Simulation summary

compound; space group; functional; result
LaYAu₃; Cmcm, orthorhombic; r2SCAN; electronic density of states at the Fermi level N(E_F) 0.79 per eV per atom
Na2LiMnBr6; P1; HSE06; computed VBM–CBM gap 1.0 eV
MgHfRuIr; F4̄3m, cubic; r2SCAN; "imaginary part of the dielectric constant due to interband transitions at 0.5 eV 43; imaginary part of the dielectric constant due to interband transitions at 0.75 eV 33; imaginary part of the dielectric constant due to interband transitions at 1 eV 13; imaginary part of the dielectric constant due to interband transitions at 1.25 eV 15; imaginary part of the dielectric constant due to interband transitions at 1.5 eV 17; imaginary part of the dielectric constant due to interband transitions at 2 eV 16"
C6H6CuN2O4; C2/c; r2SCAN+rVV10; computed VBM–CBM gap 1.6 eV
Sm2TiO5; Pnma; r2SCAN shifted to the HSE06 gap; "refractive index n (λ → ∞) 1.98; optical permittivity ε_opt 3.94; refractive index at 589 nm 2.02; long-wavelength refractive-index anisotropy 0.019; birefringence at a wavelength of 589 nm 0.019; Abbe number (ν_d) 37"
PbCuF₅; P1̄, triclinic; r2SCAN+U; "ΔE_hull 100 meV/atom; ρ_calc 5.93 g cm⁻³; heat of formation with spin-orbit effects included -1.985 eV atom⁻¹"
Li₂Ca₂IrO₆; C2/m, monoclinic; r2SCAN; "ΔE_hull 89 meV/atom; cohesive energy E_c 4.91 eV atom⁻¹; ρ_calc 4.53 g cm⁻³; heat of formation with spin-orbit effects included -2.054 eV atom⁻¹"
MoRh6Ga; P4/mmm; r2SCAN; "imaginary part of the dielectric constant due to interband transitions at 0.5 eV 66; imaginary part of the dielectric constant due to interband transitions at 0.75 eV 67; imaginary part of the dielectric constant due to interband transitions at 1 eV 74; imaginary part of the dielectric constant due to interband transitions at 1.25 eV 63; imaginary part of the dielectric constant due to interband transitions at 1.5 eV 59; imaginary part of the dielectric constant due to interband transitions at 2 eV 58"